{"formula": "Ta3Ni2", "sg": "I4/mmm", "case": "(110) surface, 4.5 Å film", "xc": "LDA", "density of states within about 0.2 eV of the Fermi energy [states/eV per atom]": 1.232}
{"formula": "Nb2Se3", "sg": "P3m1", "case": "sheet, 2 layers", "xc": "rVV10", "density of states within about 0.2 eV of the Fermi energy [states/eV per atom]": 0.510}